formula, space group, case, functional, ΔE_sub [eV]
MgRu₆As₄, P-6m2, "Pt_Ru (4-fold site), 1 of 18 replaced", DFT (r2SCAN), -0.44